First-principles data

compound; case; functional; remark; barrier height measured from the initial state of the reaction path [eV]; energy of the TS referenced to the separated reactants [eV]
bare monoclinic HfO2(-111); "etch step *HfCl + HCl(g) → *HfCl-Cl + H (on 1 O), where Cl is shared with Hf (HCl splitting its H-Cl bond; once the site has reacted with 1 HCl), 1.31 nm² cell"; rev-vdW-DF2//r²SCAN+rVV10; "not checked against measurements; a higher saddle may lie on the way; a lower path may exist; the saddle covers only a later part of the step"; 0.44; -0.53